First-principles data

| Crystal | Space group | Case | Functional | Remark | Electron affinity (EA) [eV] | experimental value |
|---|---|---|---|---|---|---|
| tetragonal SnO | - | two-dimensional (2D) nanosheet, 3 monolayers | DFT-LDA | - | 4.07 | SnO (P4/nmm): electron affinity 3.8 eV (printed film about 4 nm thick, UPS) |
| InS | P-6m2, #187 | two-dimensional (2D) nanosheet, 4 monolayers | PBE+D3(BJ) | - | 4.81 | - |
| WSSe | P-3m1, #164 | two-dimensional (2D) nanosheet, 1 monolayer | DFT-LDA | doubtful | 4.22 | - |
| LaYO3(010) surface | P21/m, #11 | 7.5-Å-thick slab | WC | - | 0.65 | - |
| Cd2SSe | R3m | (11-20) surface, 6.4 Å film | DFT-LDA | - | 4.57 | - |
| crocoite (PbCrO4) | - | (001) surface, 10.4-Å-thick slab | DFT (PBEsol) | doubtful | 5.55 | - |
| Gd2O3 | - | (0001) film, about 12 Å thick, with Se for the outermost O | r2SCAN+D3(BJ)-ATM | - | 5.40 | - |
| zinc-blende GaAs(110) surface | F-43m, #216 | 10.2-Å-thick slab | DFT (PBEsol) | - | 4.11 | electron affinity 4.07 eV (single crystal, (110) face, photoelectric threshold minus gap) |
| Mo2S2SeTe | - | Fe_Mo (next to 3 S, 2 Se and 1 Te) in a sheet, 12.5% Fe doping | DFT (PBE) | doubtful | 3.95 | - |
| periclase (MgO) | - | (001) surface, 8.5-Å-thick slab | PBE+D4 | - | 1.56 | MgO (Fm-3m): electron affinity 1 eV |
| PtZnO2 | P4/nmm | sheet, 1 layer | DFT-LDA | - | 5.32 | - |
| Bi2SSeTe | R3m, #160 | two-dimensional (2D) nanosheet, 1 monolayer | r2SCAN meta-GGA | doubtful | 4.92 | - |
| 2H-ZnSe(11-20) surface | - | 8.1-Å-thick slab | r2SCAN meta-GGA | - | 3.45 | ZnSe (F-43m): electron affinity 4.09 eV (approximate value) |
| SnSSe | P63mc, #186 | two-dimensional (2D) nanosheet, 4 monolayers | DFT-LDA | doubtful | 6.02 | - |
| Sb2OTe2 | C2/m, #12 | two-dimensional (2D) nanosheet, 2 monolayers | PBE+D3(BJ) | - | 4.11 | - |
| hexagonal InN(11-20) surface | - | 9.0-Å-thick slab | PBEsol+D3 | - | 4.89 | InN (P63mc): electron affinity 5.7 eV |